DFT results

Within transition-state theory on rev-vdW-DF2//r2SCAN+rVV10, the etch step *TiCl + *Cl → TiCl2(g) (the Ti is an adatom, and takes Cl from the terrace) on (0001) surface of titanium carrying 5.1 Cl per nm² on the terrace (surface area of 1.19 nm² per cell) (remark: not checked against measurements; its electronic state is in doubt; r2SCAN+rVV10's magnetism here may be an artefact; the products lie above the transition state; the saddle may be that of another motion) is found to have a base-10 logarithm of the rate constant over the barrier, in s⁻¹, at 25 °C of 9.8, a base-10 logarithm of the rate constant over the barrier, in s⁻¹, at 250 °C of 10.9 and a base-10 logarithm of the rate constant over the barrier, in s⁻¹, at 600 °C of 11.5.
Within r2SCAN+rVV10 with PBEsol's Born charges and ε∞, perovskite-phase SrTiO$_3$ with Hf occupying 1 of the Ti sites in 4 formula units ((001) film, -1% biaxial strain, space group P4, pseudocubic axes with a ≤ b, single domain, T = 0 K, constant strain) (remark: this method missed its lab check; functionals give different space groups; for one orientation of the dopants; the cell is polar, so this may be a frozen ferroelectric's response; r2SCAN+rVV10 missed a lab check of how strain shifts anatase's soft mode; omits the quantum motion that keeps real SrTiO3 non-polar) is found to have an induced polarization along the film normal at E = 1 MV/cm (softer bias polarity) of 4.06 μC cm⁻² and an energy stored per unit volume at a through-thickness field of 1 MV/cm of the softer polarity of 2.12 J/cm³.
F trapped at a vacancy of N in Ta2N (P-31m) (the lowest of the inequivalent N sites, F next to 4 Ta and 2 N, including the vacancy's formation, F taken from F2 gas, removed N referred to the pure element) was studied in r2SCAN+rVV10 on rescaled r2SCAN geometries (remark: not checked against measurements), where its energy of solution ΔE$_{sol}$ (ZPE not included) equals 2.10 eV and its heat of solution with the ZPE correction calculated in r2SCAN equals 2.16 eV.
a free pair of neutral fluorine and rhodium atoms (lowest potential curve found, separated-atom asymptote set to zero) was studied in scalar-relativistic MP2 (remark: not checked against measurements), where its interaction energy at a separation of 0.7 Å equals 238.8 eV, its interaction energy at a separation of 0.8 Å equals 138.8 eV, its interaction energy at a separation of 0.9 Å equals 82.72 eV, its interaction energy at a separation of 1 Å equals 49.24 eV, its interaction energy at a separation of 1.1 Å equals 28.20 eV and its interaction energy at a separation of 1.2 Å equals 14.95 eV.
Within rev-vdW-DF2//r2SCAN+rVV10, the reaction CoCp(CO)2 → Co(C5H5)(CO)* + CO* (CoCp(CO)2 = dicarbonyl(cyclopentadienyl)cobalt) at a full inhibitor layer of (dimethylamino)trimethylsilane (bound by SiMe3(NMe2) → SiC5H14N* + ½ H2; 1.9 per nm²) on pristine Ru(0001) (A = 1.57 nm² per cell) (remark: not checked against measurements; from a constrained structure, not a true saddle; the inhibitors move aside, over an unknown barrier; the top may be a constrained point on the way into the layer) is found to have an E$_{TS}$ relative to the separated reactants of 0.71 eV.
The reaction Si-C + H2O → Si-OH + H-C of one molecule with one Si-C bond in amorphous hydrogenated silicon carbonitride (a-SiCN:H) containing 39 at.% hydrogen (Si$_{36}$N$_{22}$C$_{28}$H$_{54}$ model) (r(Si–C) = 1.91 Å, one bond selected for low E$_{TS}$, attacked Si CN = 1 (N) + 3 (C), leaving C CN = 4 (Si), θ(Si–C–Si) = 99°/102°/108° to this bond) was studied in PBE0-D3(BJ) on r2SCAN+rVV10 geometries (remark: the glass is a bond-switching model; the highest of 3 saddles), where its calculated E$_g$ (Γ point, TS) equals 5.17 eV.
Cu substituted at the W position in non-crystalline W$_4$N (site average) was studied in RPBE on r2SCAN geometries (remark: not checked against measurements; a learned potential made the glass), where its substitution energy with bulk Cu and bulk W as reference states equals 0.60 eV.
Within ωB97M-V//r2SCAN+rVV10 with a CCSD(T) cluster correction, the ligand transfer F* + Hacac → acac* + HF, which hands acac to a top Si atom (originally bonded to 3 O and 1 F) on amorphous-phase SiO$_2$, θ(F) = 4.1 nm⁻² (surface area of 1.45 nm² per cell) (remark: r2SCAN+rVV10 missed its lab check on barriers; a higher saddle may lie on the way; one patch of a glass that a learned potential made) is found to have an E$_a$ from the adsorbed state of 1.22 eV, a transition state energy with respect to the separated reactants of 0.53 eV, a reverse activation energy from the adsorbed products of 0.35 eV and an overall activation energy with desorption included, taken as the largest climb from any state to a later one of 1.22 eV.
Within rev-vdW-DF2//r2SCAN+rVV10, a full inhibitor layer of 1-octanethiol (bound by OctSH → C8H17S* + ½ H2) on pristine Cu(111) (inhibitor coverage 6.1 nm⁻² (molecules), 1.48 nm² cell) (remark: r2SCAN+rVV10 missed its lab check on layers' densities and losses) is found to have a total reaction energy of the layer divided by its number of molecules of -1.58 eV and a reaction energy for re-adsorption of the most weakly bound molecule of -2.08 eV.
a short-circuited SrRuO$_3$/BaTiO$_3$/SrRuO$_3$ (001) capacitor with a tetragonal P4mm film and RuO$_2$-terminated electrodes (t$_{FE}$ = 17 cation layers, BaO-terminated, film strain ε$_{xx}$ = ε$_{yy}$ = -2%, cubic perovskite SrRuO$_3$ strained to the FE lattice, sharp interfaces, single domain) was studied in r2SCAN+rVV10 (remark: not checked against measurements), where its minimum in-plane principal strain applied to the electrode to match the film (positive for tension) equals -0.9 % and its electrode ε$_1$ (higher principal value, matched to film, tensile +) equals -0.9 %.
As substituting for N at the I2 intrinsic stacking fault on (0001) in InN (#186) (charge state 0) was studied in PBEsol on r2SCAN geometries (remark: not checked against measurements), where its segregation energy at the site closest to the fault plane (negative = bound) equals -0.123 eV.
Within HSE06+rVV10 on r2SCAN+rVV10 geometries, Zn adatom on a free-standing 1H-MoSe$_2$ monolayer with two neighbouring V_Se2 column vacancies, top and bottom Se missing in each (remark: the same calculation in r2SCAN+rVV10 missed its lab check) is found to have an adsorption energy at the most stable site, relative to the isolated atom (positive = bound) of 1.91 eV, a ΔE$_{TS}$ for atom permeation, referenced to the gas-phase atom of -1.61 eV, an energy at the most stable site relative to an adatom on the pristine sheet of -1.68 eV and a relative energy of the pass-through transition state (zero: adatom on pristine sheet) of -1.38 eV.
Within RPBE-D3//r2SCAN+rVV10, Hf(NMe2)4 adsorbed on Ge(100)-(2×1), with one Cl on each dimer atom (coverage 0.78 per nm², reacted: HfC8H24N4Cl (with Cl from the surface, on Ge)) (remark: not checked against measurements; other products may be lower) is found to have a reactive adsorption energy from the gas (negative if exothermic) of -0.84 eV.
Within HSE06 on r2SCAN geometries, an O atom (bonded to 1 In and 3 Zn; 3.97 Å from the defect) at an O vacancy holding one H (charge -1; as H on metal; the missing O was bonded to 1 In and 3 Zn; nearest metals Zn at 1.6 Å, Zn at 1.8 Å, In at 2.0 Å, Zn at 2.1 Å and Zn at 3.5 Å) in amorphous In-Ga-Zn-O (In:Ga:Zn = 1:1:4) (remark: such values missed their lab check; a learned potential made the glass; it may ionize in a larger cell; metals trap two of the electrons, and in HSE06 such forms are almost never as stable as charge +1) is found to have an oxygen-17 quadrupolar coupling C_Q of -3.85 MHz.
Within PBEsol on rescaled r2SCAN geometries, a substrate-free layer, 1.81 nm thick, parallel to the (111) plane of RuAl (#221) (21-atomic-layer slab, Al termination on both surfaces, 300 K, current ∥ [10$\bar{1}$]) (remark: not checked against measurements) is found to have a width-normalized ballistic conductance at ΔE$_F$ = -0.2 eV of 20.8 G₀/nm, a width-normalized ballistic conductance at ΔE$_F$ = -0.1 eV of 21.0 G₀/nm, a width-normalized ballistic conductance at ΔE$_F$ = +0.1 eV of 18.2 G₀/nm and a width-normalized ballistic conductance at ΔE$_F$ = +0.2 eV of 16.3 G₀/nm.
a free pair of neutral carbon and strontium atoms (lowest potential curve found, separated-atom asymptote set to zero) was studied in scalar-relativistic CCSD(T) (remark: not checked against measurements), where its interaction energy at a separation of 1.5 Å equals 3.876 eV, its interaction energy at a separation of 1.6 Å equals 2.289 eV, its interaction energy at a separation of 1.8 Å equals 0.606 eV and its interaction energy at a separation of 2 Å equals -0.866 eV.
Within RPBE on rescaled rev-vdW-DF2 geometries, a single Ru_Mo defect on a site 0.7 Å under the stepped (321) surface of Mo (remark: the same calculation in rev-vdW-DF2 missed its lab check on pure metals) is found to have a substitutional formation energy E$_{form}$ (Ru supplied by solid ruthenium, Mo removed to solid molybdenum) of 0.00 eV and an energy of the impurity at this site relative to the same kind of site 4.0 Å deep (negative means more stable here) of -0.51 eV.
The reaction Si-O + H2O → Si-OH + H-O of one molecule with one Si-O bond in phosphosilicate glass (PSG) with P:Si = 1:8 (Si$_{32}$P$_4$O$_{74}$ model) (single 1.63 Å bond picked for low TS energy, attacked Si 4-fold coordinated by O, leaving O 2-fold coordinated by Si, bond angle at that O 126°) was studied in r2SCAN on r2SCAN+rVV10 geometries (remark: the same calculation in r2SCAN+rVV10 missed its lab check on reaction energies; the glass is a bond-switching model), where its Δ$_r$E relative to the infinitely separated molecule and glass, negative if exoergic equals -0.37 eV.
The point defect $\mathrm{N_{i}}$ in 3C-SiC (#216) (3C polytype, charge +2, spin 1/2, about C2v symmetry, nucleus: N with 1 C at 1.26 Å and 2 Si at 1.85 Å, part of the defect and with the most spin) was studied in r2SCAN on HSE06 geometries, where its quadrupolar coupling constant C$_Q$ for nitrogen-14 equals 1.88 MHz and its local spin population from Voronoi analysis equals 0.474 electrons.
Within PBE0-D3(BJ)//ωB97X-D3(BJ), the reaction RhH(CO)$_3$(g) + e⁻ → Rh(CO)$_3$⁺(g) + H(g) + 2e⁻ (remark: not checked against measurements) is found to have a thermochemical reaction threshold ΔE(0 K) of 10.43 eV.
the gas-phase ion-pair formation e⁻ + iPrCp → C8H10⁺ (SMILES CC(C)C1=CC=C[C]1) (rearranged) + H⁻ + e⁻ (parent molecule: isopropylcyclopentadienyl radical) was studied in B2GP-PLYP-D3(BJ)//ωB97X-D3(BJ) (remark: not checked against measurements), where its thermochemical reaction threshold ΔE(0 K) equals 11.44 eV.
Within r2SCAN+rVV10, Cl$_2$ on an a-InGaZnO$_4$ surface with an OH density of 6.9 nm⁻² (adsorbed without dissociation, 0.86/nm²) (remark: one small patch, and a learned potential made the glass; the surface is metastable, as it has a lower form) is found to have a substrate deformation energy E$_{def}$,sub of 0.19 eV, an adsorbate contribution to the deformation energy of 0.12 eV, an interaction energy between the deformed adsorbate and the deformed surface of -0.95 eV, an E$_{ads}$,nl (nonlocal dispersion part of the adsorption energy) of -0.19 eV, a ΔZPE of adsorption of 0.02 eV and a largest harmonic wavenumber of the adsorbed species of 381 cm⁻¹.
Within HSE06 on r2SCAN geometries, an O atom (bonded to 2 In and 1 Zn; to 2 In and 2 Zn without the defect; 1.64 Å from the defect) at interstitial H (charge -1; as a hydroxyl; nearest metals In at 2.5 Å, In at 2.6 Å, Zn at 2.6 Å, Zn at 2.8 Å and In at 2.9 Å) in amorphous In-Ga-Zn-O (In:Ga:Zn = 1:1:2) (remark: such values missed their lab check; a learned potential made the glass; metals trap two of the electrons, and in HSE06 such forms are almost never as stable as charge +1) is found to have an oxygen-17 quadrupolar coupling C_Q of -3.55 MHz.
perovskite-phase PbHfO$_3$ (sp. gr. R3c, zero applied stress, pseudo-cubic basis with c ≥ b ≥ a) was studied in DFT-PBEsol, where its cell parameter a equals 4.120 Å, its b equals 4.120 Å, its unit-cell dimension c equals 4.120 Å and its V per formula unit equals 69.93 Å^3.